Compound  Space group  System  Theory  Remark  Result  observed
the reaction WCp2* → W(Cp)* + (Cp)* on W(110)  -  -  RPBE//rev-vdW-DF2  this method puts whole depositions too far uphill  reaction energy with each species adsorbed separately -0.30 eV  -
4H-silicon carbide  P6₃mc  B incorporated on the C sublattice (B_C), 4H phase, carbon k position, q = -1, orientation-averaged, no scattering by free electrons or holes  PBEsol (partly with r²SCAN force constants) + T-matrix and Boltzmann transport  the same calculation in r2SCAN missed its lab check on dopants that give free carriers; the defect's scattering is probably a little low; the change in the bonds probably reaches beyond the atoms calculated  defect density threshold for 10% suppression of κph at room temperature 1.2e+20 cm⁻³  -
orthorhombic Ni₂GeP  Pbcm  r2SCAN-optimized geometry, lattice parameters a > b > c  HSE06 + Boltzmann transport with a constant mean free path  the same calculation in r2SCAN missed its lab check  ordinary Hall coefficient R0 at 295 K in a weak field parallel to a (negative for electron-like carriers) 1.29 ×10⁻¹⁰ m³/C; ordinary RH at 295 K (H ∥ b, low-field limit, negative if electron-like) 0.857 ×10⁻¹⁰ m³/C; initial slope dρ_H/dB of the ordinary Hall resistivity at 295 K for B ∥ c (negative if electron-like) -0.943 ×10⁻¹⁰ m³/C; ordinary RH at 295 K (low-field limit, directional average, negative if electron-like) 0.400 ×10⁻¹⁰ m³/C  -
α-cristobalite SiO₂(101) surface with a single-silanol density of 4.9 nm⁻²  -  reaction O-SiMe3* + Sn(NMe2)4 → O-Sn(NMe2)3* + SiMe3(NMe2) (inhibitor's displacement; following O-H* + SiMe3(NMe2) → O-SiMe3* + HNMe2; the grafted Si is bonded to one O of the surface), 1.63 nm² surface cell  RPBE//r²SCAN+rVV10  not checked against measurements; includes a rearrangement after desorption  energy of desorption of the gaseous product -2.14 eV  -
gaseous MoBr(CO)4  -  name: bromotetracarbonylmolybdenum  binary-encounter-Bethe (BEB) theory on Hartree-Fock orbitals with an ωB97M-V threshold  not checked against measurements; Hartree-Fock's electronic state may differ from DFT's  total electron impact ionisation cross-section at 10 eV 0.234 Å²; total electron impact ionisation cross-section at 12 eV 1.11 Å²; total electron impact ionisation cross-section at 15 eV 3.00 Å²; total electron impact ionisation cross-section at 20 eV 5.99 Å²; total electron impact ionisation cross-section at 30 eV 11.6 Å²; total electron impact ionisation cross-section at 50 eV 16.6 Å²  -
gaseous TaCl4(SMe)  -  name: tetrachloro(methanethiolato)tantalum  ωB97X-D3(BJ)  -  smallest tantalum–chlorine internuclear separation (central atom to ligand) 2.278 Å; longest center-to-ligand Ta–Cl distance 2.307 Å; Ta-S internuclear distance 2.336 Å; minimum Cl-Ta-Cl angle 92 °; widest Cl–Ta–Cl angle 172 °; smallest Cl–Ta–S bond angle 82 °  -
cubic aluminum(775) slab  Fm-3m  unreconstructed (111) vicinal  r²SCAN+rVV10 on rescaled PBEsol geometries  not checked against measurements  surface energy γ 1.2 J m-2  Al (Fm-3m): mean surface energy = 0.98 J/m²
Sn-doped Ir Σ5 (210)[001] symmetric tilt grain boundary (fcc)  -  one solute per 0.83 nm² of boundary area  RPBE  the same calculation in r2SCAN missed its lab check  segregation energy at the preferred site with respect to the substitutional position in bulk Ir (negative = exothermic) -1.03 eV  -